Simulation summary

r2SCAN gives Na2ZnHfO4(010) surface in C2/m (7.8 Å film) a calculated E_gap of 2.08 eV.
r2SCAN gives AlIn3Sb4 in P-43m an E_f of -0.24 eV atom⁻¹.